When AgCuZrSe3 (space group Cmcm) is calculated with r²SCAN + SOC, the spin-orbit-induced spin splitting in the valence band is 0.00 meV, the valence-band linear Rashba/Dresselhaus spin-splitting coefficient is 0.00 eV Å, the conduction-band spin splitting Δc is 0.00 meV and the k-linear conduction-band spin-splitting coefficient is 0.00 eV Å.
We ran r²SCAN + SOC on C12H9BrO (space group Cc) and found that its spin-orbit-induced spin splitting in the valence band is 0.00 meV and its conduction-band spin splitting Δc is 0.00 meV.